Computed values

When Ge on Si's site next to a vacancy of N in beta-Si3N4 (space group P63/m) (charge -2, spin 1/2, on the N site with 3 Si at a mean 1.74 Å, about Cs symmetry, nucleus: N with 3 Si at 1.73 to 1.74 Å, 3.52 Å from the atom with the most spin, mean of 2 alike) is calculated with r²SCAN on HSE06 geometries (remark: in a test radical the isotropic part was over 25% off the all-electron value), the isotropic ¹⁴N hyperfine coupling a is 1.65 MHz and the axial ¹⁴N hyperfine coupling b (A∥ = a + 2b) is 0.44 MHz.

We ran r²SCAN on HSE06 geometries on the Si–vacancy complex (Si$_{\mathrm{Ga}}$–V$_{\mathrm{Ga}}$) in gallium mononitride (charge -1, spin 1/2, about C1 symmetry, nucleus: N with 4 Ga at 1.94 to 1.96 Å, 2.97 Å from the atom with the most spin) (remark: in a test radical the isotropic part was over 25% off the all-electron value) and found that its isotropic ¹⁴N hyperfine coupling a is 4.99 MHz and its axial ¹⁴N hyperfine coupling b (A∥ = a + 2b) is 2.16 MHz.

We ran r²SCAN on HSE06 geometries on a Si-on-N substitution (Si$_{\mathrm{N}}$) in aluminium nitride (charge +2, spin 3/2, about C3v symmetry, nucleus: N with 4 Al at 1.84 to 1.91 Å, 3.17 Å from the atom with the most spin, mean of 6 alike) (remark: in a test radical the isotropic part was over 25% off the all-electron value) and found that its isotropic ¹⁴N hyperfine coupling a is 3.77 MHz and its axial ¹⁴N hyperfine coupling b (A∥ = a + 2b) is 1.31 MHz.

We ran r²SCAN on HSE06 geometries on the N–vacancy complex (N$_{\mathrm{O}}$–V$_{\mathrm{O}}$) in disilicon dinitride oxide (space group Cmc2$_{1}$) (charge +2, spin 1/2, about Cs symmetry, nucleus: N with 3 Si at 1.71 to 1.73 Å, 2.67 Å from the atom with the most spin, mean of 2 alike) (remark: in a test radical the isotropic part was over 25% off the all-electron value) and found that its isotropic ¹⁴N hyperfine coupling a is 10.1 MHz and its axial ¹⁴N hyperfine coupling b (A∥ = a + 2b) is 3.63 MHz.

When N on O's site next to a vacancy of O in wurtzite ZnO (space group P63mc) (charge +2, spin 1/2, about Cs symmetry, nucleus: N with 4 Zn at 1.88 to 2.07 Å, part of the defect and with the most spin) is calculated with r²SCAN on HSE06 geometries (remark: in a test radical the isotropic part was over 25% off the all-electron value), the isotropic ¹⁴N hyperfine coupling a is 40.1 MHz and the axial ¹⁴N hyperfine coupling b (A∥ = a + 2b) is 27.8 MHz.